Simulation summary

Compound  Space group  Case  Theory  Remark  Result
Nb3TaO8  C2/m  pressurized to 5 GPa  r²SCAN  -  mean density of states in a window of roughly ±0.4 eV centred on EF 0.409 states/eV per atom
Ti4ZrHfN6  C2  [001]–[010] shear strain: +3.38%  LAK  -  mean density of states in a window of roughly ±0.4 eV centred on EF 0.394 states/eV per atom
Nb5N6  P63/mcm  -  rSCAN  -  mean density of states in a window of roughly ±0.4 eV centred on EF 0.284 states/eV per atom
Co3RuSi8  C2/m  pressurized to 4.5 GPa  GGA-PBEsol  -  mean density of states in a window of roughly ±0.4 eV centred on EF 0.394 states/eV per atom
Mn3Co4Fe7  P4/mmm  -  GGA-PBE  -  mean density of states in a window of roughly ±0.4 eV centred on EF 0.994 states/eV per atom; electron spin polarization in an energy window around EF 7.38 %; maximum local spin moment 2.811 μ_B
Co6NbGe3Si3  P6mm  [0001]–[1-100] shear strain: +4.5%  GGA-PBE  -  mean density of states in a window of roughly ±0.4 eV centred on EF 0.658 states/eV per atom
Ca5Ge3H  I4/mcm  -  r²SCAN  doubtful  mean density of states in a window of roughly ±0.4 eV centred on EF 0.420 states/eV per atom
HfSi3C2Ge2  P3m1  -  LDA  -  mean density of states in a window of roughly ±0.4 eV centred on EF 0.259 states/eV per atom